Calculated properties

a mean-field microkinetic model on rev-vdW-DF2 (worse than guessing on published processes) gives thermal ALD of rhodium on Rh(211) with [RhCl(CO)<sub>2</sub>]2 as the precursor and HCOOH as the co-reactant (doses: 10 Pa for 2 s then 100 Pa for 10 s, with 5 s purges) (remark: this model missed its lab check; every site acts as a step edge in the model; the model has no sink for the precursor's carbon, so any that stays limits growth; by-products leave only because the model's crowding weakens their binding; unlimited, CVD-like growth from an endless supply of gas) a net Rh atom uptake per ALD cycle at 300 °C of 110 atoms/nm² and a net Rh atom uptake per ALD cycle at 400 °C of 3200 atoms/nm².

r2SCAN predicts that an O atom (bonded to 1 In, 1 Ga and 2 Zn; 3.22 Å from the defect) at an O vacancy (charge 0; the missing O was bonded to 2 Ga and 2 Zn; nearest metals Ga at 1.5 Å, Ga at 1.6 Å, Zn at 2.5 Å, Zn at 2.8 Å and Zn at 3.3 Å) in amorphous In-Ga-Zn oxide (In:Ga:Zn = 1:1:4) (remark: not checked against measurements; a learned potential made the glass; includes a lasting rearrangement of the glass; with the core hole its sign may differ) has a ΔE<sub>B</sub>(O 1s, initial state) with respect to the pristine-film O average of 0.22 eV and an O 1s binding energy shift in the initial-state approximation, relative to the same atom without the defect of -0.27 eV.

HSE06 ΔSCF on r²SCAN+rVV10 geometries predicts that a surface Hf atom (bonded to 3 O and 4 F, and to O of the adsorbate; 2.1 Å below the adsorbate-free surface's top heavy atom) beside intact adsorbed H2O2 on fluorinated (-111) facet of m-HfO<sub>2</sub> (θ_F = 18.3 nm⁻²) (coverage 0.76 × 10¹⁴ cm⁻²) (remark: its lab check passed, but had no case like this; the surface is metastable, as it has a lower form; its calibration, in a metal, may not carry over; a bond of the surface opens; less sure for a transition metal in a compound) has an E<sub>B</sub>(Hf 4f7/2) (adsorbate-free surface E<sub>vac</sub> = 0, calibrated to one experimental line) of 24.93 eV.

RPBE on r²SCAN geometries gives Ir impurity in dimolybdenum carbide in #60 (chemical-potential range limited by precipitation of the pure elements or by vacancies forming spontaneously, without other compounds as competing phases) (remark: the same calculation in r2SCAN missed its lab check) an activation energy for Mo-vacancy-mediated diffusion at equilibrium under Mo-rich conditions, referenced to the most stable site of 4.66 eV and an activation energy for Mo-vacancy-mediated diffusion at equilibrium under C-rich conditions, referenced to the most stable site of 4.39 eV.